First-principles data

| Crystal | Symmetry | System | Method | First inflection of the N K edge with a whole hole [eV] | First peak of the N K edge with a whole hole [eV] | Cross-section at the first peak of the N K edge with a whole hole [Mb] | Tallest peak of the N K edge with a whole hole [eV] |
|---|---|---|---|---|---|---|---|
| InMg2SbN4 | Pmn21 | element: N, hole: whole | r2SCAN, with a whole hole | 397.5 | 400.4 | 1.461 | 400.4 |